Relaxed structures from a DFT study of the gas-phase protolysis Nb(OH)F4 + H2O → Nb(OH)2F3 + HF

They can include metastable forms and fragments. Learned potentials proposed many of the starting structures.

A free molecule (4 F, 1 H, 1 Nb and 1 O atoms, singlet), relaxed in ωB97X-D3(BJ):
7
pbc="F F F"
Nb 0.17 0.226 0.246
F -0.472 0.176 1.976
F 0.809 -1.531 0.469
F -0.434 1.983 0.066
F 1.882 0.76 -0.187
O -0.945 -0.352 -1.126
H -1.011 -1.263 -1.443

The reactants' complex (4 F, 3 H, 1 Nb and 2 O atoms, singlet), relaxed in ωB97X-D3(BJ):
10
pbc="F F F"
Nb -0.346 0.174 -0.31
F -1.366 -0.483 1.128
F 0.333 -1.583 -0.52
F -0.725 1.916 0.25
F 1.256 0.796 -1.078
O -1.507 0.087 -1.74
H -1.8 -0.51 -2.434
O 1.151 0.145 1.453
H 0.941 -0.547 2.095
H 2.062 0.004 1.156
